First-principles data

An ordered monolayer of the aminosilane C12H29NSi (O-H* + R-SiMe2(NMe2) → O-SiMe2R* + HNMe2, R = octyl) on hydroxylated rutile SnO2(110), with 4.7 terminal OH and 4.7 bridging OH per nm² (packing density 3.11 molecules/nm², 2 per supercell) was studied in BEEF-vdW on rev-vdW-DF2 geometries (remark: this kind of calculation missed its lab check; sensitive to the slab's thickness; such changes were mostly too negative), where its change in work function after coating, taken as the vacuum-level step with band bending neglected equals -0.38 eV.
Within HSE06 on r2SCAN geometries, InGaZnO4 (R3m) with La on 11.1% of the Zn sites (1.4×10²¹ cm⁻³) (crystal with Ga and Zn in separate layers, periodic array of neutral dopants, at the undoped r2SCAN lattice, no spin-orbit coupling) (remark: not checked against measurements) is found to have a carrier group velocity at the Fermi surface divided by that of the pristine host band, corrected for the array's zone folding of 1.02, a fraction of spectral weight remaining in the unfolded band at the Fermi surface (FS) of 95 %, a lanthanum admixture in the band at the Fermi energy of 0.9 % and a wavefunction weight of the undoped band on the replaced atom at kF of 0.9 %.
dissociation of adsorbed Al(C₂H₅)F₂ into Al(C₂H₅)F* and F* on Al-terminated ZrAl₃(110) (D0₂₃ structure) was studied in optB88-vdW//rev-vdW-DF2 (remark: the same calculation in rev-vdW-DF2 missed its lab check), where its reaction barrier measured from the adsorbed reactant equals 0.47 eV and its Ea,app (from the gas-phase reactant) equals -1.63 eV.
The complex formed by a sulfur substitutional on oxygen and a scandium substitutional on hafnium (S_O–Sc_Hf) in baddeleyite-type HfO₂ (most stable geometry for each charge state) was studied in DFT-HSE06 (remark: not checked against measurements), where its hydrostatic strain-induced shift in formation energy for charge state q = +3 at ΔV/V = -1.5%, with EF at the valence band maximum equals 92 meV, its hydrostatic strain-induced shift in formation energy for charge state q = +3 at ΔV/V = +1.5%, with EF at the valence band maximum equals -156 meV, its ΔE_form (-2% biaxial strain, (001) plane, q = +3, EF at VBM) equals 288 meV, its ΔE_form (+2% biaxial strain, (001) plane, q = +3, EF at VBM) equals -522 meV, its change in defect formation energy at -1% strain under uniaxial stress along [100], charge state +3, Fermi level at the VBM equals -23 meV and its change in defect formation energy at +1% strain under uniaxial stress along [100], charge state +3, Fermi level at the VBM equals 5 meV.
Within ωB97M-V/SMD//B3LYP-D4, the aqueous cleavage of the Si-O bond of Si(OH)2-O in the ring Si(OH)2O(SiH2O)2 (a cluster model of strained SiO2) by HO2⁻ (keeping its O-O bond) (plus 3 explicit H2O, etchant conc. 1 M, proceeding associatively) (remark: this method missed its lab check) is found to have an activation free energy at 25 °C (largest rise from the reactants or any earlier minimum) of 51.5 kJ mol⁻¹, a log10 of the per-bond transition state theory rate in s⁻¹ at 25 °C in 1 M etchant of 3.8 and a log10 of the bimolecular Eyring rate constant per bond (L mol⁻¹ s⁻¹, 25 °C, dilute limit) of 7.6.
Within ωB97M-V//ωB97X-D3(BJ), gaseous Pt(CO)2(py) (name: dicarbonyl(pyridine)platinum) is found to have a Pt 5d AO contribution to the ionized MO (vertical ionization) of 56 %, a C 2p AO contribution to the ionized MO (vertical ionization) of 16 %, a C 2s AO contribution to the ionized MO (vertical ionization) of 14 %, an O 2p AO contribution to the ionized MO (vertical ionization) of 9 %, a proportion of the orbital losing an electron on vertical ionization that is not described by the free atoms' occupied shells of 5 % and an rms radius of the hole orbital for vertical ionization of 1.8 angstrom.
Within DFT-PBEsol, BN in P6₃mc (hexagonal wurtzite, tensile loading parallel to [0001], cell otherwise free to deform) (remark: not checked against measurements) is found to have an engineering strain at the peak of the tensile stress–strain curve of 10 %.
Potassium diffusion via vacancies in TaN in P-6m2 (Ta-site species + V_Ta pair, chemical-potential range cut off by elemental precipitation or spontaneous vacancies, stability against other compounds not imposed) was studied in PBEsol on r2SCAN geometries (remark: the same calculation in r2SCAN missed its lab check; a structure wasn't relaxed in its final electronic state; diffusion in real samples may be far faster), where its activation energy of diffusion with equilibrium vacancies, Ta-rich equals 6.44 eV and its activation energy of diffusion with equilibrium vacancies, N-rich equals 3.77 eV.
The reaction InCl(g) → InCl* (adsorption of a growth species) on adsorbate-free GaAs(111)A in its (2×2) phase (surface cell area 1.66 nm²) was studied in rev-vdW-DF2//r2SCAN+rVV10 (remark: not checked against measurements), where its E_ads (negative for exothermic adsorption) equals -0.50 eV.
Sn in place of one Ti atom in the top plane of the Si/Ti-terminated C54-TiSi2(131) surface (axes a < b < c) was studied in rev-vdW-DF2 (remark: this method missed its lab check on pure metals), where its substitution energy referenced to solid α-Sn and solid Ti equals 0.95 eV and its segregation energy E_seg with respect to the same type of site at a depth of 4.6 Å (negative if this site is favoured) equals -3.14 eV.
An O atom (bonded to 3 In; 2.93 Å from the defect) at interstitial H (charge -1; as a hydroxyl; nearest metals In at 2.3 Å, Zn at 2.4 Å, In at 2.5 Å, In at 2.7 Å and In at 2.9 Å) in non-crystalline In–Ga–Zn oxide with [In]:[Ga]:[Zn] = 10:1:1 was studied in LAK on r2SCAN geometries (remark: such values missed their lab check; a learned potential made the glass; it may ionize in a larger cell; metals trap two of the electrons, and in HSE06 such forms are almost never as stable as charge +1; includes a lasting rearrangement of the glass), where its ¹⁷O quadrupole coupling C_Q (eQV_zz/h) equals 4.89 MHz.
interstitial H near the interface of Al2O3 on In0.5Ga0.5As(110) (8.0 Å into the In0.5Ga0.5As from interface 2, the lower (110) face of In0.5Ga0.5As against Al2O3, bonded to 1 As at charge +1, bonded to 1 Ga at charge -1) was studied in DFT-HSE06 (remark: one site in one model; a metastable level; this method missed its lab check), where its trap energy ET − EV for the 0/-1 transition, with respect to the In₀.₅Ga₀.₅As valence band equals 0.34 eV, its EC − Et (0/-1, In₀.₅Ga₀.₅As) equals 0.18 eV, its (0/-1) charge transition level above the VBM of amorphous Al₂O₃ equals 3.70 eV and its (0/-1) charge transition level below the CBM of amorphous Al₂O₃ equals 1.74 eV.